Simulation summary

r2SCAN predicts that Cr3Ga4 (C2/m) (remark: metallic, and in good metals electrons carry most of the heat) has a B/G of 1.29, a P-wave velocity VP of 4.78 km/s, a S-wave velocity VS of 2.95 km/s, a Debye sound velocity vD of 3.25 km/s, a ΘD of 388 K and a minimum lattice thermal conductivity of 0.96 W/mK.

r2SCAN gives V4AlSnC2 (P-6m2) (remark: metallic, and in good metals electrons carry most of the heat) a B/G of 1.53, a P-wave velocity VP of 7.35 km/s, a S-wave velocity VS of 4.34 km/s, a Debye sound velocity vD of 4.81 km/s, a ΘD of 616 K and a minimum lattice thermal conductivity of 1.6 W/mK.

r2SCAN predicts that ZnIn8 (I4/mmm) (remark: metallic, and in good metals electrons carry most of the heat) has a B/G of 7.06, a P-wave velocity VP of 2.70 km/s, a S-wave velocity VS of 0.93 km/s, a Debye sound velocity vD of 1.06 km/s, a ΘD of 108 K and a minimum lattice thermal conductivity of 0.30 W/mK.

r²SCAN+U predicts that AgCoF5 (C2/c) has a B/G of 1.70, a P-wave velocity VP of 3.69 km/s, a S-wave velocity VS of 2.12 km/s, a Debye sound velocity vD of 2.35 km/s, a ΘD of 293 K and a minimum lattice thermal conductivity of 0.77 W/mK.